{"formula": "a-In–Ga–Zn–O with cation ratio In:Ga:Zn = 2:2:1", "case": "O atom (of a hydroxyl; neighbours In at 2.08 Å (which has 5 O), In at 2.13 Å (6 O); H at 0.991 Å; 0.99 Å from the defect) at interstitial H (charge -1; as a hydroxyl; nearest metals Ga at 2.4 Å, In at 2.6 Å, In at 2.6 Å, In at 2.6 Å and In at 2.9 Å)", "xc": "r²SCAN ΔSCF", "remark": "a learned potential made the glass; it may ionize in a larger cell; metals trap two of the electrons, and in HSE06 such forms are almost never as stable as charge +1; without the cell's charged background, about 0.2 eV higher per unit of positive charge", "oxygen 1s core-level binding energy minus its mean value in the film without defects [eV]": 0.49}
{"formula": "gas-phase DEA reaction BHCl2 + e⁻ → BCl2⁻ + H", "xc": "CCSD(T)//ωB97X-D3(BJ)", "remark": "not checked against measurements", "minimum energy thermochemically required for the reaction at 0 K [eV]": 3.02}
{"formula": "w-AlN:Lu with Lu at 8.33% of cation sites", "case": "(0001) thin film under -3% biaxial strain, one quasirandom Al44Lu4N48 supercell", "xc": "r²SCAN", "remark": "not checked against measurements", "ε_11^S (static, ⊥ c)": 7.84, "static k value along c at fixed strain": 9.28}
{"formula": "dried amorphous SiO2, with strained, exposed Si and 1.4 free OH per nm²", "case": "C atom (bonded to 3 H and C) of intact adsorbed acetic acid, coverage 0.69 per nm²", "xc": "PBEsol ΔSCF on r²SCAN+rVV10 geometries", "remark": "its lab check passed, but had no case like this; one small patch, and a learned potential made the glass; the surface is metastable, as it has a lower form; at best metastable, as a reacted form is lower", "C 1s binding energy (referenced to the vacuum level of the adsorbate-free surface, calibrated to one measured line) [eV]": 292.31}
{"formula": "monoclinic HfO2", "sg": "P21/c", "case": "P on Hf's site, charge 0, spin 1/2, about C1 symmetry, nucleus: O with 1 P at 1.59 Å and 2 Hf at 2.19 to 2.22 Å, 1.59 Å from the atom with the most spin", "xc": "HSE06", "remark": "this charge is never the stable one", "¹⁷O Fermi contact term [MHz]": -22.6, "electron–nuclear dipolar coupling constant T for ¹⁷O (A∥ = A_iso + 2T) [MHz]": -14.1, "nuclear quadrupole coupling constant of ¹⁷O [MHz]": -5.30, "η": 0.57, "net spin within the atom's Voronoi cell [electrons]": 0.075, "net s-electron spin within the atom's projector augmented-wave sphere [electrons]": 0.003}
{"formula": "amorphous InGaZnO4 (cooled at 270 K/ps)", "case": "O atom (bonded to 1 In and 2 Ga at 1.83 to 2.25 Å), defect-free, quenched sample 8", "xc": "r²SCAN", "remark": "such values missed their lab check; a learned potential made the glass; the sign means little, as η is near 1", "C_Q (e²qQ/h) of ¹⁷O [MHz]": -3.80, "quadrupole asymmetry parameter η": 0.94}
{"formula": "Ni2Si", "sg": "Pnma, no. 62", "case": "migration of the H interstitial, at the energy maximum along the (100) in-plane migration path, 2 Ni and 2 Si around H", "xc": "r²SCAN", "partial charge on hydrogen from Bader analysis [e]": -0.40, "QTAIM atomic basin volume of H [Å³]": 3.2}
{"formula": "Si on C's site near the interface of SiO2 on 4H-SiC(1-100)", "case": "0.2 Å into the amorphous SiO2 from interface 1, at a site bonded to 1 O + 3 Si", "xc": "HSE06", "remark": "one site in one model; one charge is only metastable; this method missed its lab check", "vertical transition level for charge -2 to -1 above the VBM of 4H-SiC [eV]": 3.32, "E_rel (q: -2 → -1, after the vertical transition) [eV]": 0.68, "mass-weighted distortion ΔQ (-1/-2) [amu^½ Å]": 2.6}
{"formula": "initially bare anatase TiO2(101), after replacing 2.6 O per nm² by 2 F each", "case": "1.16 nm² cell", "xc": "r²SCAN+rVV10", "change in vacuum level on surface modification, aligned to the potential in the slab interior [eV]": 1.04}
{"formula": "gaseous WHF4", "xc": "PBE0-D3(BJ)", "W-H bond distance, center to ligand [Å]": 1.671, "closest W-F separation between the central atom and its ligands [Å]": 1.810, "d_max(W-F), center to ligand [Å]": 1.886, "q_IAO of the central W [e]": 1.93, "net Bader charge on the W center [e]": 2.77}
{"formula": "gaseous OCH3", "case": "name: methoxy radical", "xc": "ωB97M-V//ωB97X-D3(BJ)", "remark": "not checked against measurements", "ionization energy without geometry relaxation [eV]": 10.77, "IP_ad (cation rearranges during geometry optimization) [eV]": 7.17, "EA (vertical) [eV]": 1.28, "vertical electron detachment energy of the anion [eV]": 1.59}
{"formula": "the coincidence interface of tetragonal MoSi2(110) with N-terminated WC-type TaN(0001)", "case": "matched at 4:9 surface cells, rotated by 0.1°, TaN strained by 2.8% and 2.5%", "xc": "r²SCAN+rVV10", "remark": "the same calculation in r2SCAN missed its lab check; an idealized interface; its electronic or magnetic state is unsure; the parted face is only metastable", "adhesion work [J/m²]": 3.18}
{"formula": "rocksalt-structured Al0.75Sc0.25N with substitutional Gd at a cation fraction of 16.7%", "case": "unstressed, disorder represented by a single Al28Sc12Gd8N48 quasirandom cell", "xc": "LDA", "remark": "not checked against measurements", "lattice constant a [Å]": 4.327}
{"formula": "H-covered Si(110)", "case": "reaction H* + H* → H2(g) (recombinative desorption) at two top atoms that surface each other across a trough (Ge-H and Ge-H), 1.25 nm² surface cell", "xc": "rev-vdW-DF2//r²SCAN+rVV10", "remark": "r2SCAN+rVV10 missed its lab check on barriers", "forward activation energy [eV]": 1.69, "E_a,rev (from adsorbed products) [eV]": 0.12}
{"formula": "SiClI3(ads) on Si-terminated TiSi2(111), C54 phase", "xc": "detailed balance with unit sticking on rev-vdW-DF2", "remark": "this method missed its lab check on binding energies", "base-10 logarithm of the desorption rate constant in s⁻¹ at 200 °C": 10.2, "base-10 logarithm of the desorption rate constant in s⁻¹ at 300 °C": 11.3, "base-10 logarithm of the desorption rate constant in s⁻¹ at 400 °C": 12.1}
{"formula": "amorphous Al2O3", "case": "reaction Al-O + H2S → Al-SH + H-O of one molecule with one Al-O bond, at one 1.75 Å bond picked as typical, with the attacked Al bonded to 4 O, and the leaving O to 3 Al at angles of 123° and 132° to the bond, in the product", "xc": "r²SCAN+rVV10", "remark": "a learned potential made the glass; other bonds change too; the attacked bond doesn't fully break", "distance of the departing oxygen atom from the attacked aluminum atom [Å]": 1.86, "d(Al–S) between the attacked atom and the S from the molecule [Å]": 2.66, "d(S_molecule–H_transferred) [Å]": 4.05, "distance d(O–H) between the leaving and transferred atoms [Å]": 0.97}